Calculated properties

the study of adsorption in HSE06+D4 (starting from r2SCAN+rVV10's structures) gives the Sc2YGe6SbTe12 (110) surface (space group No. 12) (slab: large) an adsorption energy of CO by HSE06+D4 of -0.83 eV.
HSE06 predicts that LiTlBa2Mg4Cr2O24P4 (space group No. 146) has a theoretical least direct gap of 4.13 eV and a theoretical band gap with spin-orbit coupling of 4.06 eV.
r2SCAN predicts that the O self-interstitial in BaCs2SiO4 (space group No. 12) has a binding energy of one added O atom of -0.21 eV, a volume that one added O atom takes up of 12.6 Å³ and a change of the cell's net moment with one O atom added of 0.00 μB.
r2SCANh gives ZrMgY2O6 (space group No. 14) an electronic permittivity of 3.93, a lowest optical vibration at Γ of 91 cm⁻¹ and a highest vibration at Γ, with the longitudinal shift of 706 cm⁻¹.